First-principles data

cubic LaAlO₃ (+4.5% biaxial strain in the (111) plane, other dimensions held) was studied in GGA-PBEsol, where its lowest optical phonon frequency at Γ (imaginary shown as negative) equals 69.39 cm^-1. Within GGA-PBEsol, B4 MgS is found to have a lowest optical phonon frequency at Γ (imaginary shown as negative) of 84.67 cm^-1 and a relative permittivity ε_r (electronic contribution, averaged over directions) of 4.114. In experiments on MgS (rock salt, Fm-3m), the electronic permittivity is 5.1.